Computed values

formula; symmetry; theory; remark; mh* (harmonic average over directions) [m₀]
Zn3Cd3SSe5; P3m1; WC; -; 0.328
GaPO4; I-4; r²SCAN; doubtful; 4.579